At the r2SCAN+rVV10 level, a surface Mo atom (bonded to H, O and 10 Mo, and to S of the adsorbate; 1.1 Å below the adsorbate-free surface's top heavy atom) beside reacted BuSH (split into C4H9S (on Mo) and H (on Mo)) on p(2×1)-O/Mo(110) (0.5 ML, threefold hollow) (coverage 0.89 per nm²) (remark: other products may be lower) shows an internuclear distance of the molybdenum-hydrogen bond of 1.84 Å, an internuclear distance of the molybdenum-oxygen bond of 2.13 Å, a lower end of the Mo–Mo bond-length range of 2.65 Å, a maximum Mo–Mo bond length of 3.25 Å and a Mo–S(ads) bond length of 2.43 Å.